CaAuBi (#160) by r2SCAN+rVV10 → L* value 74, CIELAB a* -1, b* -1, C*ab 2
ZrTi₂Cu (#123) by DFT (r2SCAN) (remark: metallic, and in good metals electrons carry most of the heat) → κe (Wiedemann–Franz, 300 K) 10 W m-1 K-1, bulk/shear modulus ratio 2.40, speed of longitudinal sound waves 5.47 km s⁻¹, vt 2.83 km s⁻¹, average sound velocity 3.17 km s⁻¹, Debye temperature TD 366 K, minimum lattice thermal conductivity 0.93 W m-1 K-1
Sc₅Ga₆Al (#71) by DFT (r2SCAN) → Sc 3d orbital occupancy per atom 1.9, band center ε_3d − EF of occupied Sc states -1.80 eV, Ga 4s orbital occupancy per atom 1.2, band center ε_4s − EF of occupied Ga states -6.42 eV, Ga 4p orbital occupancy per atom 2.3, band center ε_4p − EF of occupied Ga states -2.75 eV
BiXeF₇ (#14) by r2SCAN+rVV10 → average volume per atom 16.8 Å3/atom
Ti₄V₃Co₅ (#38) by DFT (r2SCAN) → Ti 3d orbital occupancy per atom 2.9, band center ε_3d − EF of occupied Ti states -1.82 eV, V 3d orbital occupancy per atom 4.0, band center ε_3d − EF of occupied V states -2.04 eV, Co 3d orbital occupancy per atom 7.9, band center ε_3d − EF of occupied Co states -2.26 eV
Ba₂MgAg₂ (#127) by DFT (r2SCAN) → formation energy from the elements -0.20 eV atom⁻¹
Ca₂LaAg₃ (#123) by DFT (r2SCAN) → λ_dip (reflectance) 600 nm, reflectance at the dip 53 %
Y₃Au₈Al₃ (#12) by DFT (r2SCAN) → real part of the dielectric constant at a wavelength of 633 nm -10, ε″(633 nm) 14
TiMoPt₂ (#123) by DFT (r2SCAN) → mean Bader atomic volume of titanium 9.2 Å^3, mean Bader atomic volume of molybdenum 14.4 Å^3, mean Bader atomic volume of platinum 18.5 Å^3
Na2TlBr5 (Cmcm) by r2SCAN+rVV10 → energy above the convex hull 58 meV atom⁻¹, E_coh per atom 2.63 eV atom⁻¹, density 4.04 g cm⁻³, formation enthalpy with spin-orbit coupling -1.121 eV atom⁻¹
Sc₅Mg₂Rh₂Ga (#127) by DFT (r2SCAN) → unscreened Drude plasma energy 2.90 eV, smallest principal value of unscreened ħω_p 2.56 eV, lowest bulk plasmon energy 12.33 eV, plasmonic figure of merit −ε′/ε″ at 633 nm 0.17, total solar absorptance of an opaque surface 42 %, T_vis of a 10 nm film 31 %
Zr₂Ru (#63) by DFT (r2SCAN) → R(450 nm) 55 %, R(550 nm) 58 %, R(633 nm) 60 %, R(650 nm) 60 %
Ba2ScMg3Sn4 (P-4m2) by DFT (r2SCAN) → λ_dip (reflectance) 430 nm, reflectance at the dip 43 %
BaMgPdZn2 (Imm2) by DFT (r2SCAN) → unscreened Drude plasma energy 4.72 eV, smallest principal value of unscreened ħω_p 4.19 eV, lowest bulk plasmon energy 10.11 eV, plasmonic figure of merit −ε′/ε″ at 633 nm 0.96, total solar absorptance of an opaque surface 28 %, T_vis of a 10 nm film 33 %
Mg₂RuSi₂ (#12) by DFT (r2SCAN) → interband imaginary permittivity ε″ at 3 eV 15, interband imaginary permittivity ε″ at 5 eV 8.1
VMo2Al (Ama2) by DFT (r2SCAN) → C_abs/V of a small sphere in water (400–700 nm) 9.0 μm²/μm³, C_abs/V of a small sphere in water (700–1350 nm) 3.4 μm²/μm³
Ba₂Au₄In₂Al (#139) by DFT (r2SCAN) → electric field gradient Vzz at Ba 1.12 ×10²¹ V/m², EFG asymmetry (Ba) 0.00, size of the Ba NMR quadrupolar coupling CQ 6.41 MHz, max. NQR freq. (Ba) 3.20 MHz, electric field gradient Vzz at In 0.14 ×10²¹ V/m², EFG asymmetry (In) 0.00
TlCaBiCl₆ (#163) by r2SCAN+rVV10 → effective mass of conduction electrons within the a–b plane 1.6 m_e, me*[001] 1.4 m_e
Ti₄AgN₂ (#63) by DFT (r2SCAN) → interband imaginary permittivity ε″ at 3 eV 13, interband imaginary permittivity ε″ at 5 eV 7.3
FeAs₂O₆ (#12) by r2SCAN+U → mean Fe spin magnetic moment including the spin polarization it induces 4 Bohr magnetons
La₂BiF₁₁ (#72) by DFT (r2SCAN) → formation energy from the elements -3.31 eV atom⁻¹
Sr2ScRhO6 (Fm-3m) by DFT (r2SCAN) → interband imaginary permittivity ε″ at 3 eV 0.48, interband imaginary permittivity ε″ at 5 eV 4.0
RbUOCl₄ (#12) by r2SCAN+rVV10 shifted to the HSE06 gap → n(0) 1.78, high-frequency dielectric constant ε∞ 3.18, index of refraction n for 589 nm light 1.82, Δn(λ → ∞) 0.059, birefringence Δn at 589 nm 0.068, νd 35
Hf6RhAs2 (P-62m) by DFT (r2SCAN) → R(450 nm) 51 %, R(550 nm) 52 %, R(633 nm) 59 %, R(650 nm) 60 %